Relaxed structures from a DFT study of these cases:
- Mg in place of one Mo atom 0.1 Å below the Mo/Si-terminated tetragonal MoSi2(110) surface
- Mg in place of one Mo atom 2.3 Å below the Mo/Si-terminated tetragonal MoSi2(110) surface
- Mg in place of one Mo atom 4.6 Å below the Mo/Si-terminated tetragonal MoSi2(110) surface

They can include metastable forms, forms that only their symmetry keeps from distorting, and reference structures, such as a clean host or a free molecule. Many lattices were held, and may come from another functional. Learned potentials proposed many of the starting structures, and made any amorphous part.

A slab (1 Mg, 17 Mo and 36 Si atoms), relaxed in rev-vdW-DF2 with the first 18 atoms held:
54
Lattice="7.8727 0 0 -3.9298 6.8142 0 0 0 24.9" pbc="T T F"
Si -0.647 1.121 5.5
Mo 1.969 1.136 5.5
Si 4.585 1.15 5.5
Mo -1.965 3.407 5.5
Si 0.651 3.421 5.5
Si 3.292 3.393 5.5
Si -3.283 5.693 5.5
Si -0.642 5.664 5.5
Mo 1.974 5.678 5.5
Mo 0 0 7.773
Si 2.616 0.014 7.773
Si -1.318 2.286 7.773
Si 1.322 2.257 7.773
Mo 3.938 2.271 7.773
Si -2.612 4.529 7.773
Mo 0.004 4.543 7.773
Si 2.62 4.557 7.773
Si 1.327 6.8 7.773
Si -0.647 1.123 10.046
Mo 1.967 1.134 10.039
Si 4.587 1.147 10.044
Mo -1.962 3.409 10.039
Si 0.651 3.42 10.046
Si 3.29 3.396 10.043
Si -3.282 5.692 10.046
Si -0.644 5.665 10.046
Mo 1.974 5.678 10.044
Mo 0.008 0.005 12.321
Si 2.624 0.012 12.312
Si 1.324 2.265 12.312
Mo 3.938 2.271 12.299
Si 6.553 2.278 12.312
Mo -0.005 4.538 12.321
Si 5.253 4.531 12.312
Si 2.623 4.552 12.33
Si 1.323 6.805 12.33
Si -0.644 1.124 14.601
Mo 1.987 1.146 14.576
Si 4.58 1.158 14.596
Si 0.647 3.418 14.6
Si 3.296 3.385 14.595
Mo 5.889 3.396 14.577
Si -3.279 5.694 14.601
Si -0.648 5.663 14.6
Mo 1.973 5.678 14.589
Mo 0.01 0.006 16.743
Mo -0.006 4.537 16.742
Si 1.241 2.224 16.856
Si -1.234 2.319 16.858
Si -2.541 4.584 16.857
Si 2.59 4.61 16.887
Si 1.355 6.749 16.884
Si -1.384 6.775 16.857
Mg 3.94 2.273 17.187

A slab (1 Mg, 17 Mo and 36 Si atoms), relaxed in rev-vdW-DF2 with the first 18 atoms held:
54
Lattice="7.8727 0 0 -3.9298 6.8142 0 0 0 24.9" pbc="T T F"
Si -0.647 1.121 5.5
Mo 1.969 1.136 5.5
Si 4.585 1.15 5.5
Mo -1.965 3.407 5.5
Si 0.651 3.421 5.5
Si 3.292 3.393 5.5
Si -3.283 5.693 5.5
Si -0.642 5.664 5.5
Mo 1.974 5.678 5.5
Mo 0 0 7.773
Si 2.616 0.014 7.773
Si -1.318 2.286 7.773
Si 1.322 2.257 7.773
Mo 3.938 2.271 7.773
Si -2.612 4.529 7.773
Mo 0.004 4.543 7.773
Si 2.62 4.557 7.773
Si 1.327 6.8 7.773
Mo 1.976 1.139 10.044
Si 4.592 1.148 10.043
Mo -1.965 3.407 10.029
Si 0.65 3.415 10.043
Si 3.293 3.4 10.043
Si -0.649 5.666 10.043
Mo 1.967 5.675 10.044
Si -0.647 1.122 10.057
Si -3.283 5.692 10.057
Mo 0 0 12.312
Si 5.252 0.002 12.321
Si -1.321 2.29 12.32
Si 1.311 2.269 12.321
Mo 3.936 2.27 12.306
Si -2.609 4.524 12.32
Mo 0.007 4.545 12.306
Si 2.632 4.545 12.321
Si -1.309 6.813 12.321
Si -0.625 1.083 14.632
Mo 1.958 1.129 14.558
Si 4.54 1.114 14.616
Si 0.705 3.443 14.616
Si 3.238 3.371 14.616
Si -3.305 5.731 14.632
Si -0.597 5.7 14.616
Mo 1.985 5.685 14.558
Mg -1.965 3.407 14.79
Mo 0 0 16.811
Mo 3.972 2.29 16.751
Mo -0.029 4.523 16.751
Si 2.608 0.035 16.907
Si 1.336 2.239 16.907
Si 2.607 4.574 16.908
Si 1.335 6.779 16.908
Si -1.315 2.28 17.233
Si -2.615 4.534 17.233

A slab (1 Mg, 17 Mo and 36 Si atoms), relaxed in rev-vdW-DF2 with the first 18 atoms held:
54
Lattice="7.8727 0 0 -3.9298 6.8142 0 0 0 24.9" pbc="T T F"
Si -0.647 1.121 5.5
Mo 1.969 1.136 5.5
Si 4.585 1.15 5.5
Mo -1.965 3.407 5.5
Si 0.651 3.421 5.5
Si 3.292 3.393 5.5
Si -3.283 5.693 5.5
Si -0.642 5.664 5.5
Mo 1.974 5.678 5.5
Mo 0 0 7.773
Si 2.616 0.014 7.773
Si -1.318 2.286 7.773
Si 1.322 2.257 7.773
Mo 3.938 2.271 7.773
Si -2.612 4.529 7.773
Mo 0.004 4.543 7.773
Si 2.62 4.557 7.773
Si 1.327 6.8 7.773
Si 4.588 1.144 9.996
Si 3.289 3.398 9.996
Mo 1.974 5.678 10.046
Mo 1.974 1.138 10.055
Si 7.219 1.127 10.056
Si 0.658 3.415 10.056
Mo 5.903 3.404 10.055
Si -0.644 5.673 10.056
Si 4.591 5.684 10.055
Si 1.266 2.235 12.344
Si -1.262 2.307 12.344
Mo 0.014 4.548 12.322
Si -2.565 4.566 12.344
Si 2.601 4.591 12.344
Si -1.361 6.79 12.344
Si 1.346 6.766 12.344
Mo 3.933 6.808 12.322
Mg 3.938 2.271 12.399
Si -0.647 1.124 14.648
Mo 1.985 1.145 14.582
Si 0.651 3.418 14.648
Mo 5.891 3.397 14.582
Si -3.281 5.691 14.648
Si -0.645 5.666 14.648
Mo 1.973 5.678 14.597
Si 4.587 1.147 14.773
Si 3.29 3.395 14.773
Mo 0.021 0.012 16.779
Mo -0.017 4.53 16.779
Si 2.604 0.027 16.945
Si 1.327 2.24 16.946
Si -1.323 2.302 16.945
Mo 3.938 2.271 16.876
Si -2.6 4.516 16.946
Si 2.598 4.594 16.945
Si 1.348 6.763 16.946
